DFT results

compound, symmetry, functional, remark, net moment [μB/atom]
BeHBr, "P2_1/c, monoclinic", r2SCAN+rVV10, -, 0.00
NiY, "Pm-3m, cubic", DFT (r2SCAN), -, 0.00
zinc nitride, "Pn-3m, cubic", hybrid DFT (HSE06), -, 0.00
Na2CdSiS4, Pmn21, DFT (r2SCAN), -, 0.00
Be2SiF8, "P-3m1, trigonal", r2SCAN+rVV10, -, 0.00
CeNaSe2, "R-3m, rhombohedral", DFT (PBE), -, 0.25
rock salt lead selenide, "Fm-3m, cubic", r2SCAN+rVV10, -, 0.00
LaPS, P21/m, DFT (PBE), -, 0.00
Ca5SnBr6, C2/m, r2SCAN+rVV10, -, 0.00
Ta2LaO6, "Pmma, orthorhombic", DFT (r2SCAN), the magnetic order is undecided, 0.03
LuSbO4, "C2/c, monoclinic", r2SCAN+rVV10, -, 0.00
AlCs2IO6, "Fm-3m, cubic", r2SCAN+rVV10, -, 0.00